Simulation summary

- diamond-cubic Ge (Fd-3m), P on Ge's site, at the measured lattice, charge +1, atom: Ge with 1 P at 2.42 Å and 3 Ge at 2.46 to 2.47 Å, 2.4 Å from the defect: PBEsol ΔSCF on r2SCAN geometries (remark: such values missed their lab check; one k-point can split like atoms by about 0.3 eV; less sure, as charge may have moved towards the hole) Ge 2p binding energy shift with respect to the pristine bulk 0.54 eV
- zinc-blende SiGe (F-43m), interstitial O, an ordered alloy, charge 0, atom: Ge with 4 Si at 2.35 to 2.41 Å and 1 O at 2.88 Å, 2.9 Å from the defect: r2SCAN ΔSCF (remark: such values missed their lab check; one k-point can split like atoms by about 0.3 eV; it made Ge-O's shifts about four times too small) Ge 2p binding energy shift with respect to the pristine bulk -0.21 eV